Q: What does PBE0 give for Mg4RbSb3 in P4/mmm, tetragonal?
A: The shear modulus (Hill average) is 11.82 GPa, the Young's modulus (Hill average) is 30.19 GPa, the elastic constant C11 is 63.39 GPa, the elastic constant C12 is 9.08 GPa, the elastic constant C13 is 8.58 GPa and the elastic constant C33 is 32.90 GPa.

Q: What does r2SCAN give for ordered Cu2ZnSi0.5Ge0.5Se2Te2 in Amm2, orthorhombic (fixed Cu4Zn2SiGeS4Te4 cell)?
A: The mean distance to the nearest neighbour is 2.386 Å and the mean distance from the Se site to its 4 nearest neighbours is 2.374 Å.

Q: What does r2SCAN give for KRuF6 in R-3?
A: The hole mass (harmonic mean over directions) is 4.930 m_e, the largest spin moment on one atom is 2.186 μB and the median energy of the optical transitions is 7.519 eV.

Q: What does PET-OMat-S (machine-learned potential) give for MnCo2Ga3 in P4/mmm?
A: The bulk modulus is 143 GPa.

Q: What does EAM (force field) give for Cu5NiPt4 in P4/mmm, tetragonal (remark: doubtful: it relaxed to a cell whose proportions differ from the given one's by over 8%)?
A: The bulk modulus is 176 GPa.

Task: estimate the r2SCAN result for AuPd2Te6 in P-31m, trigonal.
Answer: density of states within about 0.2 eV of the Fermi level 0.503 states/eV per atom

Q: What does PBEsol give for Pb4SnS2Se3 in R-3m (+2% biaxial strain in the (0001) plane)?
A: The volume is 27.4 Å³ per atom.

Task: estimate the LDA result for CsRbCd2SbAs in P1 (remark: doubtful: it includes the strain energy of another functional's geometry).
Answer: formation energy -0.40 eV per atom